{"formula": "NiBa4", "sg": "Fdd2", "xc": "HSE06 hybrid DFT", "DOS within ~0.4 eV of EF [states/eV per atom]": 0.764}
{"formula": "YLa5As6", "sg": "C2/m", "case": "neutral yttrium self-interstitial (Y_i), simulation box of 36 atoms", "xc": "r2SCAN+SOC", "DOS within ~0.4 eV of EF [states/eV per atom]": 0.238}
{"formula": "CmSe2", "sg": "P4/nmm", "case": "bromine dopant on a selenium site (BrSe) (8-fold site), 1/16 substitution", "xc": "DFT (PBEsol)", "remark": "doubtful", "DOS within ~0.4 eV of EF [states/eV per atom]": 0.336, "spin polarization around the Fermi energy [%]": -53.67, "net spin magnetisation per cell [μB]": 55.39}
{"formula": "In5PtCa", "sg": "P4/mmm", "case": "germanium dopant on an indium site (GeIn) (11-fold site), 1/20 substitution", "xc": "HSE06 hybrid DFT", "DOS within ~0.4 eV of EF [states/eV per atom]": 0.316}
{"formula": "Al7ZnBa2", "sg": "P-4m2", "case": "neutral barium-site vacancy (VBa), simulation box of 40 atoms", "xc": "r2SCAN meta-GGA", "DOS within ~0.4 eV of EF [states/eV per atom]": 0.334}
{"formula": "MgRuIn2", "sg": "Cmcm", "xc": "r2SCAN meta-GGA", "DOS within ~0.4 eV of EF [states/eV per atom]": 0.383}
{"formula": "Ta3Si2", "sg": "P4/mbm", "case": "neutral tantalum-site vacancy (VTa) (6-fold site), simulation box of 30 atoms", "xc": "SCAN+rVV10", "DOS within ~0.4 eV of EF [states/eV per atom]": 0.397}
{"formula": "merenskyite (PdTe2)", "case": "platinum dopant on a palladium site (PtPd), 1/9 substitution", "xc": "HISS", "DOS within ~0.4 eV of EF [states/eV per atom]": 0.325}